Calculated properties

We ran LDA on antipolar Pbca-Hf0.5Zr0.5O2 with 3.12% of the host cations replaced by beryllium and 1.56% of the oxygen sites left vacant to compensate (clamped to the polar phase's (111) plane at +2% biaxial strain, in its own lowest orientation, one quasi-random Zr16Hf15BeO63 cell) (remark: not checked against measurements) and found that its ΔE vs. polar Pca21 film is 9.3 meV per formula unit.

We ran HSE06 on r2SCAN+rVV10 geometries on polar o-Hf0.5Zr0.5O2 with 12.5% of the cations replaced by La and 3.12% of the O sites left vacant as compensation (clamped to the polar phase's (001) plane at 0% biaxial strain, in its own lowest orientation, one quasi-random Hf14Zr14La4O62 cell) (remark: not checked against measurements) and found that its ΔE vs. polar Pca21 film is 0.0 meV per formula unit.

When polar orthorhombic (Pca21) HfO2 with La on 6.25% of the cation sites and compensating vacancies on 1.56% of the O sites (clamped to the polar phase's (001) plane at 0% biaxial strain, in its own lowest orientation, one quasi-random Hf30La2O63 cell) is calculated with LDA (remark: not checked against measurements), the ΔE vs. polar Pca21 film is 0.0 meV per formula unit.

When ZrO2 in the tetragonal P42/nmc phase with 6.25% tin substitution on the cation sublattice (clamped to the polar phase's (001) plane at 0% biaxial strain, in its own lowest orientation, one quasi-random Zr30Sn2O64 cell) is calculated with PBEsol (remark: the same calculation in r2SCAN+rVV10 missed its lab check), the ΔE vs. polar Pca21 film is 28.3 meV per formula unit.

We ran HSE06 on r2SCAN+rVV10 geometries on polar o-HfO2 with 6.25% of the cations replaced by Mg and 3.12% of the O sites left vacant as compensation (clamped to the polar phase's (001) plane at -2% biaxial strain, in its own lowest orientation, one quasi-random Hf30Mg2O62 cell) (remark: not checked against measurements) and found that its ΔE vs. polar Pca21 film is -34.3 meV per formula unit.

We ran r2SCAN on aluminum and tantalum co-doped HfO2, monoclinic P21/c polymorph, 6.25% and 6.25% of cation sites respectively (clamped to the polar phase's (001) plane at 0% biaxial strain, in its own lowest orientation, one quasi-random Hf28Al2Ta2O64 cell) (remark: not checked against measurements) and found that its ΔE vs. polar Pca21 film is -39.6 meV per formula unit.

When antipolar orthorhombic (Pbca) HfO2 with N on 3.12% of the anion sites and compensating vacancies on 1.56% of the O sites (clamped to the polar phase's (001) plane at 0% biaxial strain, in its own lowest orientation, Hf32O61N2 cell) is calculated with PBEsol (remark: not checked against measurements), the ΔE vs. polar Pca21 film is -12.4 meV per formula unit.

When polar o-ZrO2 with 6.25% of the cations replaced by Mg and 3.12% of the O sites left vacant as compensation (clamped to the polar phase's (001) plane at +2% biaxial strain, in its own lowest orientation, one quasi-random Zr30Mg2O62 cell) is calculated with r2SCAN+rVV10 (remark: not checked against measurements), the ΔE vs. polar Pca21 film is -15.1 meV per formula unit.

We ran r2SCAN+rVV10 on ferroelectric Pca21-phase Hf0.5Zr0.5O2 with uncompensated V_O (3.12% of O sites) (clamped to the polar phase's (111) plane at +2% biaxial strain, in its own lowest orientation, one quasi-random Hf16Zr16O62 cell) (remark: not checked against measurements) and found that its ΔE vs. polar Pca21 film is 0.0 meV per formula unit.

We ran PBEsol on antipolar orthorhombic (Pbca) ZrO2 with Ce on 12.5% of the cation sites (clamped to the polar phase's (001) plane at +2% biaxial strain, in its own lowest orientation, one quasi-random Zr28Ce4O64 cell) (remark: not checked against measurements) and found that its ΔE vs. polar Pca21 film is -7.3 meV per formula unit.

We ran r2SCAN on centrosymmetric orthorhombic (Pbcn) HfO2 with Ti dopants on 6.25% of the metal sites (clamped to the polar phase's (001) plane at +2% biaxial strain, in its own lowest orientation, one quasi-random Hf30Ti2O64 cell) (remark: not checked against measurements) and found that its ΔE vs. polar Pca21 film is 77.8 meV per formula unit.

We ran PBEsol on polar o-Hf0.5Zr0.5O2 with 3.12% of the cations replaced by Sr and 1.56% of the O sites left vacant as compensation (clamped to the polar phase's (001) plane at -3% biaxial strain, in its own lowest orientation, one quasi-random Zr16Hf15SrO63 cell) (remark: not checked against measurements) and found that its ΔE vs. polar Pca21 film is -58.9 meV per formula unit.

When the antipolar o-phase (Pbca) of ZrO2 in which N replaces 3.12% of the host anions and charge-balancing vacancies take up 1.56% of the O sublattice (clamped to the polar phase's (001) plane at 0% biaxial strain, in its own lowest orientation, Zr32O61N2 cell) is calculated with r2SCAN (remark: not checked against measurements), the ΔE vs. polar Pca21 film is -6.1 meV per formula unit.

When oxygen-deficient Hf0.5Zr0.5O2 in the antipolar Pbca phase, with 1.56% of oxygen sites empty and no charge compensation (clamped to the polar phase's (111) plane at 0% biaxial strain, in its own lowest orientation, one quasi-random Hf16Zr16O63 cell) is calculated with LDA (remark: not checked against measurements), the ΔE vs. polar Pca21 film is -17.0 meV per formula unit.

When gadolinium-doped HfO2, monoclinic P21/c polymorph, 12.5% cation-site substitution, 3.12% of O sites vacant as compensation (clamped to the polar phase's (001) plane at -2% biaxial strain, in its own lowest orientation, one quasi-random Hf28Gd4O62 cell) is calculated with r2SCAN (remark: not checked against measurements), the ΔE vs. polar Pca21 film is -17.0 meV per formula unit.

When polar orthorhombic (Pca21) ZrO2 with Ti on 12.5% of the cation sites (clamped to the polar phase's (111) plane at +2% biaxial strain, in its own lowest orientation, one quasi-random Zr28Ti4O64 cell) is calculated with r2SCAN (remark: not checked against measurements; the polar phase is strongly distorted; the best-oriented polar phase is strongly distorted), the ΔE vs. polar Pca21 film is 0.0 meV per formula unit.

When tetragonal P42/nmc HfO2 with Sc substituting 6.25% of the cation sites and charge-compensating vacancies on 1.56% of the O sites (clamped to the polar phase's (001) plane at -1% biaxial strain, in its own lowest orientation, one quasi-random Hf30Sc2O63 cell) is calculated with r2SCAN+rVV10 (remark: this method missed its lab check), the ΔE vs. polar Pca21 film is 58.2 meV per formula unit.

When monoclinic (P21/c) ZrO2 with Be on 3.12% of the cation sites and compensating vacancies on 1.56% of the O sites (clamped to the polar phase's (111) plane at +2% biaxial strain, in its own lowest orientation, one quasi-random Zr31BeO63 cell) is calculated with LDA (remark: not checked against measurements), the ΔE vs. polar Pca21 film is -26.1 meV per formula unit.

We ran PBEsol on Hf0.5Zr0.5O2 in the tetragonal P42/nmc phase with 12.5% titanium substitution on the cation sublattice (clamped to the polar phase's (111) plane at +2% biaxial strain, in its own lowest orientation, one quasi-random Hf14Zr14Ti4O64 cell) (remark: the same calculation in r2SCAN+rVV10 missed its lab check; the tetragonal cell is distorted, and is tetragonal only on average) and found that its ΔE vs. polar Pca21 film is 7.0 meV per formula unit.

When polar o-Hf0.5Zr0.5O2 with 12.5% of the cations replaced by Y and 3.12% of the O sites left vacant as compensation (clamped to the polar phase's (001) plane at -2% biaxial strain, in its own lowest orientation, one quasi-random Hf14Zr14Y4O62 cell) is calculated with HSE06 on r2SCAN+rVV10 geometries (remark: not checked against measurements), the ΔE vs. polar Pca21 film is -26.8 meV per formula unit.

When polar o-ZrO2 with 6.25% of the cations replaced by Nd and 1.56% of the O sites left vacant as compensation (clamped to the polar phase's (001) plane at 0% biaxial strain, in its own lowest orientation, one quasi-random Zr30Nd2O63 cell) is calculated with r2SCAN (remark: not checked against measurements), the ΔE vs. polar Pca21 film is 0.0 meV per formula unit.